Calculated properties

MoP2 (molybdenum phosphide) [C2/m] by MS1 → formation energy -0.4 eV/atom
intermetallic AgZn5 [P-62m] by SOGGA → formation energy -0.1 eV/atom
CdZn2O3 (cadmium zinc oxide) [I-4m2] by AM05 → formation energy -1.2 eV/atom
intermetallic VCo2Pt [P4/mmm] by r²SCAN-L (remark: doubtful) → formation energy -0.3 eV/atom
AgGaSe2 (silver gallium selenide) [Ibam] by r²SCAN+D4 (remark: doubtful: it includes the strain energy of another functional's geometry) → formation energy -0.4 eV/atom [measured: AgGaSe2 (I-42d): formation enthalpy = -239.4 kJ/mol (298 K, EMF)]
Ca2NiI (calcium nickel iodide) [P21/m] by PBEsol → formation energy -0.7 eV/atom
intermetallic Ta2Re4Mo [C2/m] by r²SCAN+SOC → formation energy -0.1 eV/atom
Pt2Sn2MoWS12 [C2] by r²SCAN+rVV10 (remark: doubtful: it includes the strain energy of another functional's geometry) → formation energy -0.5 eV/atom
MgCd2Hg2Se5 [C2/m] by PBEsol → formation energy -0.5 eV/atom
intermetallic Zr2HgGa [P4/mmm] by PET-OMat-S (machine-learned potential) → formation energy -0.4 eV/atom
intermetallic Ba2AuAg3Pb4 [P-4m2] by PBEsol → formation energy -0.3 eV/atom
HfTa3Si2Ge2 [Pm] by r²SCAN → formation energy -0.4 eV/atom
InScN2 (indium scandium nitride) [P-3m1], ordered, space group P-3m1, 25% unlike pairs by N12 → formation energy -0.6 eV/atom
intermetallic HfCrPt6 [P4/mmm] by MACE-MPA-0 (machine-learned potential) → formation energy -0.7 eV/atom
ZrTiFe2Ir2In2 [P-4m2] by r²SCAN → formation energy -0.3 eV/atom
Ca4Au3Sb (calcium gold antimonide) [I4/mmm] by r²SCAN → formation energy -0.9 eV/atom